Task: estimate the DFT-r2SCAN result for BaRh2P4 [I4/mmm].
Answer: free-carrier plasma frequency 4.21 eV, square root of the mean-square Fermi velocity 5.46 ×10⁵ m/s, ρλ 16.2 ×10⁻¹⁶ Ω m², lowest plasma frequency ω_p 3.46 eV, Drude plasma energy (maximum over directions) 4.53 eV and resistivity × MFP along the best axis 13.7 ×10⁻¹⁶ Ω m²

Q: What does DFT-r2SCAN give for SnTi₄P₂S [P6̄m2]?
A: The free-carrier plasma frequency is 3.20 eV, the square root of the mean-square Fermi velocity is 3.17 ×10⁵ m/s, the ρλ is 16.4 ×10⁻¹⁶ Ω m², the lowest plasma frequency ω_p is 2.23 eV, the Drude plasma energy (maximum over directions) is 3.59 eV and the resistivity × MFP along the best axis is 13.5 ×10⁻¹⁶ Ω m².

Q: What does DFT-r2SCAN give for InPd₂Y₂ [C2/c]?
A: The free-carrier plasma frequency is 3.19 eV, the square root of the mean-square Fermi velocity is 3.97 ×10⁵ m/s, the ρλ is 20.3 ×10⁻¹⁶ Ω m², the lowest plasma frequency ω_p is 2.56 eV, the Drude plasma energy (maximum over directions) is 3.70 eV and the resistivity × MFP along the best axis is 15.3 ×10⁻¹⁶ Ω m².

Task: estimate the DFT-r2SCAN result for ZnNiLa [C2/m].
Answer: free-carrier plasma frequency 3.87 eV, square root of the mean-square Fermi velocity 4.28 ×10⁵ m/s, ρλ 15.2 ×10⁻¹⁶ Ω m², lowest plasma frequency ω_p 2.81 eV, Drude plasma energy (maximum over directions) 4.81 eV and resistivity × MFP along the best axis 10.5 ×10⁻¹⁶ Ω m²

Task: estimate the r2SCAN+rVV10 result for La6As3Se2S [C2/m].
Answer: free-carrier plasma frequency 3.97 eV, square root of the mean-square Fermi velocity 6.75 ×10⁵ m/s, ρλ 21.8 ×10⁻¹⁶ Ω m², lowest plasma frequency ω_p 3.85 eV, Drude plasma energy (maximum over directions) 4.16 eV and resistivity × MFP along the best axis 20.2 ×10⁻¹⁶ Ω m²

Q: What does DFT-r2SCAN give for ZnPtIrLa₂ [P4/nmm]?
A: The free-carrier plasma frequency is 3.22 eV, the square root of the mean-square Fermi velocity is 4.58 ×10⁵ m/s, the ρλ is 24.0 ×10⁻¹⁶ Ω m², the lowest plasma frequency ω_p is 1.88 eV, the Drude plasma energy (maximum over directions) is 3.72 eV and the resistivity × MFP along the best axis is 18.8 ×10⁻¹⁶ Ω m².

Task: estimate the DFT-r2SCAN result for Au₈Cu₂Hf [C2/m].
Answer: free-carrier plasma frequency 4.14 eV, square root of the mean-square Fermi velocity 6.76 ×10⁵ m/s, ρλ 20.6 ×10⁻¹⁶ Ω m², lowest plasma frequency ω_p 3.78 eV, Drude plasma energy (maximum over directions) 4.43 eV and resistivity × MFP along the best axis 17.4 ×10⁻¹⁶ Ω m²

Q: What does DFT-r2SCAN give for LiNa₂As₂ [C2/m]?
A: The free-carrier plasma frequency is 2.94 eV, the square root of the mean-square Fermi velocity is 4.71 ×10⁵ m/s, the ρλ is 27.3 ×10⁻¹⁶ Ω m², the lowest plasma frequency ω_p is 2.04 eV, the Drude plasma energy (maximum over directions) is 3.57 eV and the resistivity × MFP along the best axis is 20.0 ×10⁻¹⁶ Ω m².

Task: estimate the DFT-r2SCAN result for CuNi [Pmmn].
Answer: free-carrier plasma frequency 5.60 eV, square root of the mean-square Fermi velocity 3.80 ×10⁵ m/s, ρλ 7.85 ×10⁻¹⁶ Ω m², lowest plasma frequency ω_p 5.18 eV, Drude plasma energy (maximum over directions) 6.10 eV and resistivity × MFP along the best axis 6.46 ×10⁻¹⁶ Ω m²

Q: What does DFT-r2SCAN give for Ag₄SrGe₂ [Cmmm]?
A: The free-carrier plasma frequency is 5.62 eV, the square root of the mean-square Fermi velocity is 8.76 ×10⁵ m/s, the ρλ is 14.3 ×10⁻¹⁶ Ω m², the lowest plasma frequency ω_p is 4.91 eV, the Drude plasma energy (maximum over directions) is 6.64 eV and the resistivity × MFP along the best axis is 11.4 ×10⁻¹⁶ Ω m².

Q: What does r2SCAN+rVV10 give for NiAgSb6 [C2/m]?
A: The free-carrier plasma frequency is 3.65 eV, the square root of the mean-square Fermi velocity is 5.21 ×10⁵ m/s, the ρλ is 20.8 ×10⁻¹⁶ Ω m², the lowest plasma frequency ω_p is 3.43 eV, the Drude plasma energy (maximum over directions) is 3.90 eV and the resistivity × MFP along the best axis is 18.2 ×10⁻¹⁶ Ω m².

Task: estimate the DFT-r2SCAN result for CaFe4Sn6 [Fmm2].
Answer: free-carrier plasma frequency 1.62 eV, square root of the mean-square Fermi velocity 2.02 ×10⁵ m/s, ρλ 41.3 ×10⁻¹⁶ Ω m², lowest plasma frequency ω_p 1.08 eV, Drude plasma energy (maximum over directions) 2.06 eV and resistivity × MFP along the best axis 26.5 ×10⁻¹⁶ Ω m²